Computed values

Crystal  Symmetry  System  Theory  HSE06 four-phonon scattering fraction for heat-carrying modes at room temperature [%]  Λ at κ_cum/κL = 0.5 (HSE06 phonon BTE, 300 K) [nm]
tetragonal CuZnO₂  P4̄m2  temperature: 300  HSE06 hybrid DFT  8  90.3